First-principles data

Cd_Ga (site 2 of 3) in Ca2Ga4Pd3Pt (space group C222) (on 1 of 12 sublattice sites) was studied in LDA, where its density of states N(E) averaged over approximately EF ± 0.4 eV equals 0.446 states/eV per atom. Pt substituting for Ir in Nb3Ir (space group Pm-3n) (1 in 8) was studied in AM05, where its density of states N(E) averaged over approximately EF ± 0.4 eV equals 0.801 states/eV per atom. Within r²SCAN, Co9NbTaW (space group C2) is found to have a density of states N(E) averaged over approximately EF ± 0.4 eV of 0.763 states/eV per atom. Within r2SCAN+D3(BJ), V_S (q = 0) (site 1 of 7) in Mo2Re2S7Se (space group Pm) (cell size N_atoms = 24) is found to have a density of states N(E) averaged over approximately EF ± 0.4 eV of 0.351 states/eV per atom. Na substituting for V in B2 VRu (space group Pm-3m) (1 in 16) was studied in r²SCAN, where its density of states N(E) averaged over approximately EF ± 0.4 eV equals 1.253 states/eV per atom. Within r²SCAN, Sc_La (q = 0) in LaMg6Sc (space group P4/mmm) (cell size N_atoms = 32) is found to have a density of states N(E) averaged over approximately EF ± 0.4 eV of 0.514 states/eV per atom. Within AM05, In_W (11-fold site) in Al4W (space group Cm) (on 1 of 9 sublattice sites) is found to have a density of states N(E) averaged over approximately EF ± 0.4 eV of 0.273 states/eV per atom. Ag3GaMgZn (space group P21/m) was studied in rMS-RPBEl, where its density of states N(E) averaged over approximately EF ± 0.4 eV equals 0.271 states/eV per atom. Within r²SCAN, a neutral Rh-on-Al antisite (next to 10 Al and 1 Ru) in RuRhAl12 (space group Amm2) (28-atom cell) is found to have a density of states N(E) averaged over approximately EF ± 0.4 eV of 0.272 states/eV per atom. GaP3Se4Y8 (space group R-3m) was studied in HSE12s, where its density of states N(E) averaged over approximately EF ± 0.4 eV equals 0.241 states/eV per atom. Within LDA, Cu substituting for Au (site 4 of 5) in MgAu14Al (space group P4/mmm) (1 in 28) is found to have a density of states N(E) averaged over approximately EF ± 0.4 eV of 0.315 states/eV per atom. Within v2-sregTM, Nb_Ti (next to 3 C and 3 N) in CMo2N3Ti2 (space group P3m1) (on 1 of 8 sublattice sites) (remark: doubtful: the cells may differ in a second way, such as a distortion that only some of them made, so their differences needn't come from the stated change) is found to have a density of states N(E) averaged over approximately EF ± 0.4 eV of 0.400 states/eV per atom, a spin polarisation of the electronic states near the Fermi level of -5.67 % and a total spin moment ms of the cell of 2.402 μ_B. Within vdW-DF, Al7Cu (space group P4/mmm) (remark: doubtful) is found to have a density of states N(E) averaged over approximately EF ± 0.4 eV of 0.347 states/eV per atom. As_Nb in cubic BaNbO3 (on 1 of 7 sublattice sites) was studied in PBEsol, where its density of states N(E) averaged over approximately EF ± 0.4 eV equals 0.209 states/eV per atom. Within rVV10, HfSe6Sn2 (space group R-3) is found to have a density of states N(E) averaged over approximately EF ± 0.4 eV of 0.378 states/eV per atom. Zr_Y (14-fold site) in In2PtY6 (space group P-62m) (on 1 of 18 sublattice sites) was studied in r2SCAN+SOC, where its density of states N(E) averaged over approximately EF ± 0.4 eV equals 1.196 states/eV per atom. Within LDA, H_i (q = 0) in As3SSc8Te4 (space group R-3m) (cell size N_atoms = 32) is found to have a density of states N(E) averaged over approximately EF ± 0.4 eV of 0.458 states/eV per atom. Within HSE06, Ca4Ir (space group Pm-3m) is found to have a density of states N(E) averaged over approximately EF ± 0.4 eV of 0.508 states/eV per atom. A neutral Ga-on-Ti antisite in TiFe2Ga (space group Fm-3m) (32-atom cell) was studied in r²SCAN (remark: doubtful), where its density of states N(E) averaged over approximately EF ± 0.4 eV equals 0.928 states/eV per atom and its spin polarisation of the electronic states near the Fermi level equals -40.56 %. A neutral N vacancy in Zr3InN2 (space group P63/mmc) (36-atom cell) was studied in r²SCAN, where its density of states N(E) averaged over approximately EF ± 0.4 eV equals 0.463 states/eV per atom. Nb_Zr (3-fold site) in GeN2Zr3 (space group P63/mmc) (on 1 of 18 sublattice sites) was studied in r2SCAN+SOC, where its density of states N(E) averaged over approximately EF ± 0.4 eV equals 0.335 states/eV per atom. Within PBEsol, Ni_Pt (5-fold site) in Ga4Pt3Sr (space group P4/mmm) (8.33% Ni substitution) is found to have a density of states N(E) averaged over approximately EF ± 0.4 eV of 0.433 states/eV per atom. V_Cu (q = 0) (next to 4 Al, 3 Cu and 4 Ir) in Al3Cu3Ir2 (space group P3m1) (cell size N_atoms = 32) was studied in r2SCAN+SOC, where its density of states N(E) averaged over approximately EF ± 0.4 eV equals 0.364 states/eV per atom. Fe_Au in delta-AuSn (on 1 of 16 sublattice sites) was studied in r2SCAN+rVV10, where its density of states N(E) averaged over approximately EF ± 0.4 eV equals 0.328 states/eV per atom, its spin polarisation of the electronic states near the Fermi level equals -11.49 %, its total spin moment ms of the cell equals 2.478 μ_B and its maximum spin magnetic moment on a single atom equals 2.793 μ_B.